Calculated properties

DFT-r2SCAN run on InGaZnO4 in a low-density amorphous state at 5.53 g/cm³, O atom (bonded to 3 In and 1 Zn; 3.20 Å from the defect) at an O vacancy holding two H (charge 0; as two H on metals; the missing O was bonded to 1 In, 1 Ga and 1 Zn; nearest metals Zn at 2.6 Å, In at 2.6 Å, Ga at 2.7 Å, Zn at 2.9 Å and Zn at 3.2 Å) (remark: not checked against measurements; a learned potential made the glass; with the core hole its sign may differ) finished: initial-state chemical shift of the O 1s binding energy from its mean in the defect-free film = -0.53 eV, initial-state O 1s core-level shift (CLS) from the same atom's binding energy in the pristine structure = -0.26 eV